Calculated properties

Calculations on [Cu(CN)(H2O)4]⁺ in aqueous solution (square pyramidal, doublet, ligand bound by 1 C; ligand, in any protonation state: cyanide) with B3LYP-D4/C-PCM with no outer waters yield a d(Cu–C_ligand) of 1.961 Å, a shortest Cu–OH2 bond length of 2.037 Å and a maximum Cu–O(water) bond length of 2.263 Å.